| crystal | symmetry | case | functional | remark | result |
|---|---|---|---|---|---|
| cubic CoSi$_{2}$ | Fm-3m, #225 | freestanding 1.24-nm-thick (100)-oriented thin film, 9 atomic layers thick, Si-terminated top and bottom, top side covered with 7.1 ordered H adatoms per nm², current in the [001] direction at 300 K | PBEsol on rescaled r2SCAN geometries | not checked against measurements | ballistic-limit G/W (chemical potential shift Δμ = -0.2 eV) 12.3 G₀/nm; ballistic-limit G/W (chemical potential shift Δμ = -0.1 eV) 12.5 G₀/nm; ballistic-limit G/W (chemical potential shift Δμ = +0.1 eV) 11.6 G₀/nm; ballistic-limit G/W (chemical potential shift Δμ = +0.2 eV) 10.9 G₀/nm |
| elementary step CC(O)CHC(C)O* → CHC(C)O* + CCO* on Rh(211) at an O precoverage of 5.6 nm⁻² | - | A = 1.07 nm² | r2SCAN+rVV10//rev-vdW-DF2 | the same calculation in rev-vdW-DF2 missed its lab check on clean surfaces' barriers; the layer rearranges into a higher form than its reference, and a lower one may exist; the search may have missed a lower arrangement of the layer; the slab's lower magnetic state isn't used | activation energy from the adsorbed reactant 1.11 eV; E$_{a}$,rev (from separately adsorbed products) 1.18 eV; ΔE$_{TS}$ relative to the clean surface (gas-phase reference for both) 1.20 eV |